First-principles data

r2SCAN gives monoclinic Pt3RuZn (P2/c, #13) (m/n superlattice, m = 2, n = 2) a mean interatomic distance between zinc and its 12 nearest neighbouring atoms of 2.732 Å and a mean interatomic distance between ruthenium and its 12 nearest neighbouring atoms of 2.710 Å.